DFT results

AlB2-type VB2 / RPBE / electronic density of states near the Fermi level (within about 0.4 eV): 0.389 states/eV per atom